{"compound": "CoTaTe5", "space_group": "#63", "method": "G₀W₀@r²SCAN", "G0W0 quasiparticle lifetime of electrons 2 eV above the Fermi level [fs]": 7.0, "electron IMFP at 2 eV (G0W0) [nm]": 1.8, "electron IMFP at 5 eV (G0W0) [nm]": 1.2, "hot-hole lifetime at 2 eV (G0W0) [fs]": 3.5, "G0W0 hole inelastic mean free path at 2 eV [nm]": 0.9}
{"compound": "ScIr2Si2", "space_group": "#139", "method": "G₀W₀@r²SCAN", "G0W0 quasiparticle lifetime of electrons 2 eV above the Fermi level [fs]": 6.4, "electron IMFP at 2 eV (G0W0) [nm]": 1.5, "electron IMFP at 5 eV (G0W0) [nm]": 0.9, "hot-hole lifetime at 2 eV (G0W0) [fs]": 12.8, "G0W0 hole inelastic mean free path at 2 eV [nm]": 5.0}
{"compound": "AgIn2Se4", "space_group": "#82", "system": "start: r²SCAN", "method": "G₀W₀@r²SCAN", "G0W0 quasiparticle lifetime of electrons 2 eV above the Fermi level [fs]": 12.9, "electron IMFP at 2 eV (G0W0) [nm]": 5.2, "hot-hole lifetime at 2 eV (G0W0) [fs]": 1.4, "G0W0 hole inelastic mean free path at 2 eV [nm]": 0.36, "electron IMFP at 5 eV (G0W0) [nm]": 1.0}
{"compound": "NiRh2Se4", "space_group": "#12", "method": "G₀W₀@r²SCAN", "G0W0 quasiparticle lifetime of electrons 2 eV above the Fermi level [fs]": 4.2, "electron IMFP at 2 eV (G0W0) [nm]": 1.4, "electron IMFP at 5 eV (G0W0) [nm]": 1.9, "hot-hole lifetime at 2 eV (G0W0) [fs]": 4.1, "G0W0 hole inelastic mean free path at 2 eV [nm]": 0.44}
{"compound": "NiIrB", "space_group": "Fdd2", "method": "G₀W₀@r²SCAN", "G0W0 quasiparticle lifetime of electrons 2 eV above the Fermi level [fs]": 6.3, "electron IMFP at 2 eV (G0W0) [nm]": 2.34, "electron IMFP at 5 eV (G0W0) [nm]": 0.9, "hot-hole lifetime at 2 eV (G0W0) [fs]": 1.5, "G0W0 hole inelastic mean free path at 2 eV [nm]": 0.2}
{"compound": "AuCd-type MoPt", "method": "G₀W₀@r²SCAN", "G0W0 quasiparticle lifetime of electrons 2 eV above the Fermi level [fs]": 6.5, "electron IMFP at 2 eV (G0W0) [nm]": 2.3, "electron IMFP at 5 eV (G0W0) [nm]": 1.4, "hot-hole lifetime at 2 eV (G0W0) [fs]": 7.5, "G0W0 hole inelastic mean free path at 2 eV [nm]": 3.3}
{"compound": "Ni2Zn3Si", "space_group": "Fd-3m", "method": "G₀W₀@r²SCAN", "G0W0 quasiparticle lifetime of electrons 2 eV above the Fermi level [fs]": 14.4, "electron IMFP at 2 eV (G0W0) [nm]": 9.8, "electron IMFP at 5 eV (G0W0) [nm]": 2.5, "hot-hole lifetime at 2 eV (G0W0) [fs]": 8.0, "G0W0 hole inelastic mean free path at 2 eV [nm]": 0.63}
{"compound": "Mg2NiZn3", "space_group": "#166", "method": "G₀W₀@r²SCAN", "G0W0 quasiparticle lifetime of electrons 2 eV above the Fermi level [fs]": 9.6, "electron IMFP at 2 eV (G0W0) [nm]": 7.9, "electron IMFP at 5 eV (G0W0) [nm]": 2.9, "hot-hole lifetime at 2 eV (G0W0) [fs]": 5.0, "G0W0 hole inelastic mean free path at 2 eV [nm]": 0.7}
{"compound": "Sc10In3Te3", "space_group": "P-62m", "method": "G₀W₀@r²SCAN", "G0W0 quasiparticle lifetime of electrons 2 eV above the Fermi level [fs]": 3.8, "electron IMFP at 2 eV (G0W0) [nm]": 0.5, "electron IMFP at 5 eV (G0W0) [nm]": 0.2, "hot-hole lifetime at 2 eV (G0W0) [fs]": 2.8, "G0W0 hole inelastic mean free path at 2 eV [nm]": 0.7}
{"compound": "ZrRhCu2", "space_group": "I4/mmm", "method": "G₀W₀@r²SCAN", "G0W0 quasiparticle lifetime of electrons 2 eV above the Fermi level [fs]": 13.6, "electron IMFP at 2 eV (G0W0) [nm]": 3.4, "electron IMFP at 5 eV (G0W0) [nm]": 1.3, "hot-hole lifetime at 2 eV (G0W0) [fs]": 15.1, "G0W0 hole inelastic mean free path at 2 eV [nm]": 3.6}
{"compound": "Rh4GaGe3", "space_group": "#146", "method": "G₀W₀@r²SCAN", "G0W0 quasiparticle lifetime of electrons 2 eV above the Fermi level [fs]": 7.7, "electron IMFP at 2 eV (G0W0) [nm]": 2.51, "electron IMFP at 5 eV (G0W0) [nm]": 1.5, "hot-hole lifetime at 2 eV (G0W0) [fs]": 4.2, "G0W0 hole inelastic mean free path at 2 eV [nm]": 0.7}
{"compound": "Ti4NbN4", "space_group": "I4/m", "method": "G₀W₀@r²SCAN", "G0W0 quasiparticle lifetime of electrons 2 eV above the Fermi level [fs]": 5.3, "electron IMFP at 2 eV (G0W0) [nm]": 1.1, "electron IMFP at 5 eV (G0W0) [nm]": 0.3, "hot-hole lifetime at 2 eV (G0W0) [fs]": 4.3, "G0W0 hole inelastic mean free path at 2 eV [nm]": 1.86}
{"compound": "MgAuIn", "space_group": "F-43m", "method": "G₀W₀@r²SCAN", "G0W0 quasiparticle lifetime of electrons 2 eV above the Fermi level [fs]": 5.3, "electron IMFP at 2 eV (G0W0) [nm]": 5.8, "electron IMFP at 5 eV (G0W0) [nm]": 3.15, "hot-hole lifetime at 2 eV (G0W0) [fs]": 4.4, "G0W0 hole inelastic mean free path at 2 eV [nm]": 3.9}
{"compound": "MoBe", "space_group": "#221", "method": "G₀W₀@r²SCAN", "G0W0 quasiparticle lifetime of electrons 2 eV above the Fermi level [fs]": 2.4, "electron IMFP at 2 eV (G0W0) [nm]": 2.0, "electron IMFP at 5 eV (G0W0) [nm]": 0.8, "hot-hole lifetime at 2 eV (G0W0) [fs]": 4.6, "G0W0 hole inelastic mean free path at 2 eV [nm]": 2.4}
{"compound": "Nb2PdTe6", "space_group": "#12", "method": "G₀W₀@r²SCAN", "G0W0 quasiparticle lifetime of electrons 2 eV above the Fermi level [fs]": 5.6, "electron IMFP at 2 eV (G0W0) [nm]": 1.2, "electron IMFP at 5 eV (G0W0) [nm]": 0.8, "hot-hole lifetime at 2 eV (G0W0) [fs]": 5.5, "G0W0 hole inelastic mean free path at 2 eV [nm]": 1.4}
{"compound": "IrTe2", "space_group": "P-3m1", "method": "G₀W₀@r²SCAN", "G0W0 quasiparticle lifetime of electrons 2 eV above the Fermi level [fs]": 14.4, "electron IMFP at 2 eV (G0W0) [nm]": 8.2, "electron IMFP at 5 eV (G0W0) [nm]": 2.3, "hot-hole lifetime at 2 eV (G0W0) [fs]": 3.8, "G0W0 hole inelastic mean free path at 2 eV [nm]": 1.12}